Computed values

- clean copper (111) surface, reaction HfCl4 → HfCl3* + Cl* at a full inhibitor layer of ethanethiol (bound by EtSH → C2H5S* + ½ H2; 6.1 per nm²), simulation cell cross-section 1.48 nm²: r2SCAN+rVV10 (remark: not checked against measurements; from a constrained structure, not a true saddle; includes a rearrangement of the surface; the inhibitors move aside, over an unknown barrier) transition-state energy (relative to the separated reactants) 0.44 eV, activation barrier (from the adsorbed state) 0.76 eV, shift of the transition-state energy by the inhibitor (inhibited less uninhibited surface, each at its best site) 1.55 eV
- wurtzite GaN, O in an interstitial position (O_i), charge 0, atom: O with 1 N at 1.46 Å and 2 Ga at 1.81 to 1.95 Å, part of the defect: r2SCAN ΔSCF (remark: such values missed their lab check) core-level O 1s binding-energy shift (relative to O on N's site at charge +1) -0.71 eV, initial-state part of the O 1s shift (relative to O on N's site at charge +1) -1.23 eV, final-state (screening) part of the O 1s shift (relative to O on N's site at charge +1) 0.52 eV
- zinc indium gallium oxide (ZnInGaO4) [R3m, No. 160], Cr substitutional on Zn (CrZn), ordered approximant, q = +2 defect with 2 unpaired e⁻, 1E20 defects/cc, free-carrier scattering not included: r2SCAN + T-matrix and Boltzmann transport (remark: this method missed its lab check on dopants that give free carriers; the defect's scattering is probably a little low; leaves out scattering by the defect's spin or reorientation; the real, disordered material conducts heat much less well) mean phonon-defect scattering rate from the force-constant change alone (0.5 THz) 0.022 ns⁻¹, mean phonon-defect scattering rate from the force-constant change alone (1 THz) 0.38 ns⁻¹, mean phonon-defect scattering rate from the force-constant change alone (1.5 THz) 2.6 ns⁻¹, mean phonon-defect scattering rate from the force-constant change alone (2 THz) 18 ns⁻¹, mean phonon-defect scattering rate from the force-constant change alone (3 THz) 47 ns⁻¹, mean phonon-defect scattering rate from the force-constant change alone (4 THz) 58 ns⁻¹
- lead zirconium titanium oxide (Pb2ZrTiO6) [R3m, No. 160], vanadium substitutional on Zr: DD-RSH-CAM (remark: less sure for a partly filled d or f shell; a charge may not be stable; this method missed its lab check) transition level above valence band (-1/-2) 3.04 eV, transition level below conduction band (-1/-2) 1.34 eV
- zinc blende Al0.83Sc0.17N with La on 16.7% of the cation sites, stress-free, one quasi-random Al32Sc8La8N48 cell: HSE06 on r2SCAN+rVV10 geometries (remark: not checked against measurements) highest filled level relative to the wurtzite phase's (aligned at the anions) -0.03 eV, lowest empty level relative to the wurtzite phase's (aligned at the anions) -0.11 eV
- bulk crystalline Al2O3 [R-3c], etch reaction 1/2 Al2O3(s) + 3 HCl(g) + pyridine(g) → AlCl3(py)(g) + 1.5 H2O(g) (py = pyridine): ωB97M-V//r2SCAN+rVV10 (remark: only r2SCAN+rVV10 has a lab check's verdict) overall reaction energy per atom removed -0.21 eV
- non-crystalline In–Ga–Zn oxide with [In]:[Ga]:[Zn] = 1:3:6, O atom (bonded to 1 Ga and 2 Zn; 2.93 Å from the defect) at an O vacancy holding two H (charge +2; as one H on metal and a hydroxyl; the missing O was bonded to 1 In, 1 Ga and 2 Zn; nearest metals Ga at 1.9 Å, Zn at 2.0 Å, Zn at 2.2 Å, In at 3.1 Å and Ga at 3.5 Å): DFT (r2SCAN) (remark: such values missed their lab check; a learned potential made the glass) quadrupole coupling C_Q of ¹⁷O 4.79 MHz, field-gradient asymmetry η 0.68
- alpha-quartz SiO2 [P3221], N on O's site next to S on O's site, charge +1, C1 symmetry: RPBE at r2SCAN's lattice bond length N-S (at the defect) 1.748 Å
- 4H-SiC, pair made of a Ti substitutional on Si and O in an interstitial position (Ti_Si–O_i), 4H polytype, charge 0, Cs symmetry, local vibrational mode: the 2nd highest of 2, in a phonon gap: DFT (r2SCAN) (remark: the structure may be metastable in r2SCAN) share of the mode's kinetic energy (on a C 1.40 Å from the defect's O) 0.43, share of the mode's kinetic energy (on the defect's O) 0.18, share of the mode's kinetic energy (on a Ti 1.90 Å from the defect's O) 0.11, share of the mode's kinetic energy (on a nearby Si, the higher in share of 2 such) 0.07, share of the mode's kinetic energy (on a nearby Si, the lower in share of 2 such) 0.06
- ruthenium silicide (RuSi) [Pm-3m, No. 221], V_Ru–B complex, B surrounded by 2 Si and 4 Ru, with matrix Si pushed off the lattice sites: DFT (r2SCAN) vibrational energy ħω of B in the fixed host (lowest of three modes) 75 meV, vibrational energy ħω of B in the fixed host (middle of three modes) 77 meV, vibrational energy ħω of B in the fixed host (highest of three modes) 99 meV
- isolated Ru adatom on Mo(110) with 25% Sb in the top layer: DFT-PBEsol (remark: not checked against measurements; the adatom is partly embedded, or the surface buckles under it; the added element's arrangement is assumed) hopping diffusion barrier in the easiest direction 1.069 eV, barrier for exchange with a surface atom 0.283 eV
- clean (001) surface of germanium with 2×1 periodicity, reaction AsH2C(CH3)3(g) → AsHC(CH3)3* + H* (dissociative adsorption) at neighbouring atoms of two dimers in one row (bare Ge and bare Ge), periodic surface cell, 2.56 nm²: RPBE//r2SCAN+rVV10 (remark: not checked against measurements) adsorption energy before reaction (negative if bound) -0.25 eV, reaction energy (from the separated reactants to the product) -0.38 eV
- wurtzite AlN with Si on 4.17% of the cation sites and C on 4.17% of the anion sites, stress-free, one quasi-random Al46Si2C2N46 cell: hybrid DFT (HSE06) static permittivity perpendicular to c (at fixed strain) 7.89, static permittivity along c (at fixed strain) 9.39
- beta-Si3N4, interstitial N (N_i), total magnetic moment 0 μB for q = +1 and 1 μB for q = 0: DFT (r2SCAN) (remark: such values missed their lab check) emission width at 0 K (electron capture at charge +1) 0.56 eV
- substitutional Cl on Si sites at the (101) twin boundary of MnP-type NiSi, replacing Si at the most open boundary site, coverage of one solute atom per 1.01 nm²: DFT (r2SCAN) (remark: not checked against measurements) segregation energy from a substitutional site in bulk NiSi (negative if bound) -0.63 eV
- non-crystalline In–Ga–Zn oxide with [In]:[Ga]:[Zn] = 1:3:2, O atom (bonded to 2 Ga and 1 Zn; 2.83 Å from the defect) at interstitial H (charge -1; as H on metal; nearest metals Ga at 1.6 Å, Ga at 2.4 Å, Zn at 2.4 Å, Ga at 2.8 Å and Zn at 2.9 Å): DFT (r2SCAN) (remark: not checked against measurements; a learned potential made the glass; usually not the lowest form at this charge; includes a lasting rearrangement of the glass; without the cell's charged background, about 0.2 eV higher per unit of positive charge; with the core hole its sign may differ) initial-state O 1s binding-energy shift (relative to its element's mean in the defect-free film) 0.13 eV, initial-state O 1s binding-energy shift (relative to the same atom without the defect) 0.05 eV
- aqueous conversion of [CoCl(OH)(H2O)4]⁺ (octahedral, singlet) to [CoCl(OH)(H2O)4]⁺ (octahedral, quintet): ωB97M-V/SMD//B3LYP-D4 with no outer waters (remark: not checked against measurements; a closed shell was kept, though an open one is lower; a species may have a lower form) standard Gibbs energy change at 25 °C 8.5 kJ/mol
- gaseous AlF3(NHMe2), name: (dimethylamine)trifluoroaluminium: ωB97M-V without VV10//ωB97X-D3(BJ) (remark: not checked against measurements) mean static electronic polarizability 8.20 Å³
- polar orthorhombic (Pca21) HfO2 with La on 6.25% of the cation sites and Mo on 3.12% of the cation sites, stress-free, one quasi-random Hf29La2MoO64 cell: DFT (LDA) (remark: not checked against measurements) theoretical band gap (counting any defect levels) 1.85 eV
- reaction Nb(Cp)* + H* → Nb* + CpH* on Si-terminated NbSi2(10-12): harmonic transition-state theory on RPBE//rev-vdW-DF2 (remark: the saddle has no imaginary mode on a rigid slab; the saddle is only one stage's, and another may be higher; the barrier may be too low, as DFT didn't follow the whole path; DFT didn't follow the whole path) log10 of the forward rate constant in s⁻¹ (200 °C, per site at unit coverages) -31.4, log10 of the forward rate constant in s⁻¹ (300 °C, per site at unit coverages) -23.9, log10 of the forward rate constant in s⁻¹ (400 °C, per site at unit coverages) -18.5
- gas-phase dissociation MoOCl(OMe)⁺ → MoCl(OMe) + O⁺: ωB97M-V//ωB97X-D3(BJ) (remark: not checked against measurements) dissociation energy at 0 K 12.09 eV
- gas-phase reaction Ir(iPr-amd)(cod) + NH3 → Ir(NH2)(cod) + HiPr-amd, cod: 1,5-cyclooctadiene, iPr-amd: N,N'-diisopropylacetamidinato: r2SCAN-D4//PBE0-D3(BJ) (remark: not checked against measurements; the saddle lies below the separated products; the barrier from the reactants' complex may be much higher) activation enthalpy at 298 K (one step, from separated reactants) -3.5 kJ/mol
- Si(110) covered by a monolayer of hydrogen (one atom bound to each uppermost Si), MoO2Cl2 adsorbed, 1.25 nm² supercell, gas pressure 10 Pa: transition-state theory on HSE06-D3(BJ)//r2SCAN+rVV10 (remark: not checked against measurements) log10 of the equilibrium fractional coverage by the intact molecule, ignoring reactions (250 °C) -8.2
- fcc Ir, In-vacancy complex (InIr–VIr), minimum-energy geometry along the jump path: DFT-PBEsol (remark: this method missed its lab check) relaxation volume -0.6 Å³
- gas-phase dissociative ionization e⁻ + InMeBr → InBr + CH3⁺ + 2 e⁻: PBE0-D3(BJ)//ωB97X-D3(BJ) (remark: not checked against measurements) thermochemical threshold energy at 0 K 10.64 eV
- gaseous CoCl2(NCMe)⁻, triplet, in loosely held pieces, anion of: (acetonitrile)dichlorocobalt: ωB97X-D3(BJ) shortest Co-Cl distance 2.175 Å, Co-N distance 5.939 Å
- 3C-SiC (F-43m) with N on 3.12% of the Si sites (1.5×10²¹ cm⁻³), periodic array of neutral dopants, at the undoped r2SCAN lattice, site symmetry 3m, no spin-orbit coupling: DFT (r2SCAN) (remark: not checked against measurements) theoretical band gap of the undoped host 1.720 eV, theoretical gap between the doped cell's filled and empty bands (at the sampled k-points) 0.572 eV
- monoclinic HfO2 [P21/c], Ba on Hf's site, net spin 1 μB at charge -1 and 0 μB at charge -2: HISS (remark: one charge is never the lowest (negative U)) mass-weighted displacement ΔQ between the charge states (-1/-2) 4.81 amu^½ Å, largest displacement of an atom between the charge states (-1/-2) 0.31 Å
- tantalum nickel germanide (TaNiGe) [Pnma, No. 62], r2SCAN-relaxed structure, b < a < c: DFT (r2SCAN) ballistic conductance per area (across the (001) plane) 0.333 ×10¹⁵ S/m², ballistic conductance per area (across the (100) plane) 0.481 ×10¹⁵ S/m², ballistic conductance per area (across the (010) plane) 0.357 ×10¹⁵ S/m², ballistic conductance per area (across the (110) plane) 0.365 ×10¹⁵ S/m², ballistic conductance per area (across the (101) plane) 0.431 ×10¹⁵ S/m², ballistic conductance per area (across the (011) plane) 0.352 ×10¹⁵ S/m²
- *CHCHCHCCH + *O → *CHCCHCHC + *OH on Ru(10-11): rev-vdW-DF2 (remark: this method missed its lab check) activation barrier from the separately adsorbed reactants 1.17 eV
- isolated system of one neutral arsenic atom and one neutral lutetium atom, head-on approach along the lowest potential curve found, at the stated c.m. energy: scalar-relativistic Hartree-Fock (remark: not checked against measurements) distance of closest approach (at 1000 eV) 0.665 Å, distance of closest approach (at 3000 eV) 0.4879 Å
- V grown pseudomorphically on Rh(100), 1 ML: r2SCAN+rVV10 work function 3.96 eV, shortest distance from the first layer to substrate Rh 2.54 Å, Bader charge per atom of the first layer 0.66 e, magnitude of the top layer's Hirshfeld spin moment per atom 2.53 μB, top layer's d-band centre relative to the Fermi level 0.39 eV